DFT results

1. tetragonal O3PbTi, Er substituting for Pb: r²SCAN Bader charge of the Er atom (defect charge +1) 2.26 e